the gas-phase protolysis Rh(hfac)(CO)2 + HN(CH3)2 → Rh(N(CH3)2)(CO)2 + Hhfac, Hhfac: hexafluoroacetylacetone (enol), hfac: hexafluoroacetylacetonate
functional: ωB97X-D3(BJ)
Rh-N distance (new bond in the first product): 1.91 Å
Rh-N Mayer bond order (new bond in the first product): 0.80
Hirshfeld charge on the Rh in the first product: 0.22 e
H-O distance (new bond in the second product): 0.99 Å
H-O Mayer bond order (new bond in the second product): 0.88